crystal & space group & functional & volume [A^3/atom] \\
\hline
orthorhombic potassium cyanate & Pnma, No. 62 & PBEsol & 20 \\